At the PBE level, tetragonal MoSi₂ (001) (d_slab = 15.7 Å) (remark: doubtful: it includes the strain energy of another functional's geometry) shows a γ_surf of 2.3 J m-2.
According to PBE, ThCr2Si2-type Fe₂BaAs₂ (101) (d_slab = 11.4 Å) (remark: doubtful) has a γ_surf of 1.2 J m-2.